BLYP predicts that BaMgTi2O6 (Pmm2, no. 25) (remark: doubtful) has a mean electron mass of 1.03 electron masses. PBE+D3(BJ) predicts that Ga3AlP3As (Cm, no. 8) (+3% biaxial strain in the (001) plane, other dimensions held) has a mean electron mass of 0.08 electron masses. DFT-PBE gives Cu2GaAlSe4 (I-4, no. 82) (-1.5% uniaxial strain along [001]) a mean electron mass of 0.07 electron masses. DFT-PBEsol predicts that KNaTiO3 (C2/c) (-1.5% uniaxial strain along [010]) (remark: doubtful) has a mean electron mass of 3.21 electron masses. GLLB-SC gives ZrGeO4 (P-4m2) (at 3 GPa) a mean electron mass of 0.33 electron masses. DFT-PBEsol predicts that ScGaAl2S6 (R3, no. 146) has a mean electron mass of 0.48 electron masses. DFT-PBEsol gives Ba3SrTe4 (Pm-3m, no. 221) (-1% uniaxial strain along [110]) a mean electron mass of 0.35 electron masses. DFT-PBE predicts that germanium nitride (P31c, no. 159) has a mean electron mass of 0.24 electron masses. DFT (LDA) gives MgZnO2 (P3m1) (-3% biaxial strain in the (0001) plane) a mean electron mass of 0.28 electron masses. TPSS predicts that PbTi2SnO6 (P4/mmm, no. 123) (at 4.5 GPa) (remark: doubtful) has a mean electron mass of 0.65 electron masses. DFT-PBE predicts that calcium hafnate (Pm-3m, no. 221) (on the lattice of CaTiO3) has a mean electron mass of 0.46 electron masses. DFT-PBEsol gives Cd3Mg4O7 (Imm2, no. 44) (+1% uniaxial strain along [010]) a mean electron mass of 0.24 electron masses.